Computed values

At the DFT (r2SCAN) level, TiCoRuSn in F-43m shows a density of electronic states at εF of 0.37 per eV per atom.

At the DFT (r2SCAN) level, silver subfluoride (Ag2F) in P-3m1 shows a reflectivity (450 nm) of 20 %, a reflectivity (550 nm) of 14 %, a reflectivity (633 nm) of 65 % and a reflectivity (650 nm) of 66 %.

At the r²SCAN+U level, PuOBr in P4/nmm shows a dNN(Pu–O) of 2.34 Å and a dNN(Pu–Br) of 3.23 Å.

According to DFT (r2SCAN), ordered LaOBr0.25Cl0.75 in P4mm has an energy above the convex hull of 3 meV atom⁻¹, a cohesive energy of the solid of 6.15 eV/atom and a mass density of 5.52 g/cm³.

At the DFT (r2SCAN) level, CaPd12 in P6/mmm shows a density of electronic states at εF of 1.24 per eV per atom.

According to r²SCAN+rVV10, Rb3ScSb2 in Ibam has an absolute value of the nuclear quadrupole coupling constant of antimony of 76.8 MHz and a highest-frequency Sb NQR line of 22.6 MHz.

According to r²SCAN shifted to the HSE06 gap, La2N2S in C2/c has a calculated E_onset − Eg of 0.19 eV, a photon energy hν at the 10 per micron onset of direct absorption of 2.88 eV, an α_dir(589 nm) of 1.2 per μm and a η_max of an ideal 0.5 μm thick solar cell (direct transitions only) of 23.7 %.

At the DFT (r2SCAN) level, ordered CoSb0.5As0.5 in Pmma shows a principal component of the electric field gradient at the antimony site of 12.3 ×10²¹ V/m², a Sb quadrupolar asymmetry parameter ηQ of 0.13, an absolute value of the nuclear quadrupole coupling constant of antimony of 161 MHz, a highest-frequency Sb NQR line of 48.1 MHz, a principal component of the electric field gradient at the arsenic site of 5.73 ×10²¹ V/m² and an As quadrupolar asymmetry parameter ηQ of 0.02.